DFT results

a single Ni adatom on W(100) was studied in r2SCAN+rVV10 (remark: the slab's magnetism may be an artefact), where its adatom local spin magnetic moment, magnitude, by Hirshfeld analysis at the saddle of the minimum-barrier hop equals 0.01 μB.